Calculated properties

[ωB97M-V//ωB97X-D3(BJ)] gaseous Zn(SiMe3), name: (trimethylsilyl)zinc: Zn 4s character of the excess-electron orbital in the relaxed anion = 37 %, Si 3p character of the excess-electron orbital in the relaxed anion = 24 %, Si 3s character of the excess-electron orbital in the relaxed anion = 14 %, H 1s character of the excess-electron orbital in the relaxed anion = 4 %, fraction of the relaxed anion's excess-electron orbital outside the occupied free-atom shells = 18 %, root-mean-square orbital radius r_rms of the excess electron (relaxed anion) = 2.6 Å
[ωB97M-V//ωB97X-D3(BJ)] gaseous ZnH(SiMe3), name: hydrido(trimethylsilyl)zinc (remark: the ion is at best metastable): Zn 4s character of the excess-electron orbital in the relaxed anion = 20 %, Si 3p character of the excess-electron orbital in the relaxed anion = 16 %, H 1s character of the excess-electron orbital in the relaxed anion = 7 %, Si 3s character of the excess-electron orbital in the relaxed anion = 4 %, fraction of the relaxed anion's excess-electron orbital outside the occupied free-atom shells = 48 %, root-mean-square orbital radius r_rms of the excess electron (relaxed anion) = 2.6 Å
[ωB97M-V//ωB97X-D3(BJ)] gaseous ZnMe(CH2SiMe3), name: methyl(trimethylsilylmethyl)zinc (remark: more diffuse functions might bind the anion more; the ion is at best metastable): Zn 4s character of the excess-electron orbital in the relaxed anion = 29 %, C 2p character of the excess-electron orbital in the relaxed anion = 9 %, C 2s character of the excess-electron orbital in the relaxed anion = 6 %, fraction of the relaxed anion's excess-electron orbital outside the occupied free-atom shells = 51 %, root-mean-square orbital radius r_rms of the excess electron (relaxed anion) = 3.2 Å
[ωB97M-V//ωB97X-D3(BJ)] gaseous ZnMe(NEtMe), name: (ethylmethylamido)(methyl)zinc (remark: the ion is at best metastable): Zn 4s character of the excess-electron orbital in the relaxed anion = 40 %, C 2p character of the excess-electron orbital in the relaxed anion = 9 %, C 2s character of the excess-electron orbital in the relaxed anion = 5 %, fraction of the relaxed anion's excess-electron orbital outside the occupied free-atom shells = 38 %, root-mean-square orbital radius r_rms of the excess electron (relaxed anion) = 2.5 Å
[ωB97M-V//ωB97X-D3(BJ)] gaseous ZnH(CF3), name: hydrido(trifluoromethyl)zinc: Zn 4s character of the excess-electron orbital in the relaxed anion = 36 %, H 1s character of the excess-electron orbital in the relaxed anion = 16 %, C 2p character of the excess-electron orbital in the relaxed anion = 6 %, C 2s character of the excess-electron orbital in the relaxed anion = 5 %, fraction of the relaxed anion's excess-electron orbital outside the occupied free-atom shells = 36 %, root-mean-square orbital radius r_rms of the excess electron (relaxed anion) = 2.1 Å
[ωB97M-V//ωB97X-D3(BJ)] gaseous ZnCl(NiPr2), name: chloro(diisopropylamido)zinc: Zn 4s character of the excess-electron orbital in the relaxed anion = 51 %, Cl 3p character of the excess-electron orbital in the relaxed anion = 9 %, N 2p character of the excess-electron orbital in the relaxed anion = 9 %, fraction of the relaxed anion's excess-electron orbital outside the occupied free-atom shells = 22 %, root-mean-square orbital radius r_rms of the excess electron (relaxed anion) = 2.1 Å
[ωB97M-V//ωB97X-D3(BJ)] gaseous Zn(CH2SiMe3)Cl, name: chloro(trimethylsilylmethyl)zinc: Zn 4s character of the excess-electron orbital in the relaxed anion = 48 %, C 2p character of the excess-electron orbital in the relaxed anion = 13 %, Cl 3p character of the excess-electron orbital in the relaxed anion = 7 %, C 2s character of the excess-electron orbital in the relaxed anion = 4 %, fraction of the relaxed anion's excess-electron orbital outside the occupied free-atom shells = 25 %, root-mean-square orbital radius r_rms of the excess electron (relaxed anion) = 2.3 Å
[ωB97M-V//ωB97X-D3(BJ)] gaseous Zn(dmae)2, name: bis(2-dimethylaminoethoxo)zinc (remark: the ion is at best metastable): Zn 4s character of the excess-electron orbital in the relaxed anion = 45 %, O 2p character of the excess-electron orbital in the relaxed anion = 7 %, N 2p character of the excess-electron orbital in the relaxed anion = 5 %, fraction of the relaxed anion's excess-electron orbital outside the occupied free-atom shells = 33 %, root-mean-square orbital radius r_rms of the excess electron (relaxed anion) = 2.3 Å